Br1 Ga1 Sb1 (P-3m1, trigonal), lattice parameters set to GaSbI values | PBE+D3(BJ) | calculated E_gap 0.00 eV